Computed values

Within r²SCAN with HSE06 band edges, a vacant Sn site (Vac_Sn) in orthorhombic Sn2Al2Ca2O9 (Pbcn) (remark: further charges may be stable) is found to have a number of unpaired electrons in the +2 charge state of 0.00, a number of unpaired electrons in the +1 charge state of 1, a number of unpaired electrons in the 0 charge state of 0.00, a number of unpaired electrons in the -3 charge state of 1 and a number of unpaired electrons in the -4 charge state of 0.00.
Within r²SCAN with HSE06 band edges, Ti vacancy in tetragonal BaTiO3 (P4mm) (remark: By its imaginary polar vibration the perfect crystal would distort at 0 K, and these numbers are for the undistorted form) is found to have a number of unpaired electrons in the +2 charge state of 0.00, a number of unpaired electrons in the +1 charge state of 1 and a number of unpaired electrons in the -4 charge state of 0.00.
Within r²SCAN+rVV10 with HSE06 band edges, a Zr atom occupying an Y lattice site (Zr_Y) in orthorhombic AgYBaTe3 (Cmcm) (remark: further charges may be stable) is found to have a number of unpaired electrons in the +1 charge state of 0.00 and a number of unpaired electrons in the 0 charge state of 1.
Within r²SCAN+rVV10 with HSE06 band edges, a vacant Li site (Vac_Li) in triclinic C20H44Li2N4 (P-1) is found to have a number of unpaired electrons in the 0 charge state of 1 and a number of unpaired electrons in the -1 charge state of 0.00.